Calculated properties

compound & symmetry & system & method & density of states within about 0.2 eV of the Fermi level [states/eV per atom] \\
\hline
Sc3Zn4Al2 & C2/m, monoclinic & - & TM & 0.662 \\
ScZrGa4(010) surface & Imm2, orthorhombic & 6.6 Å film & r2SCAN meta-GGA & 0.538 \\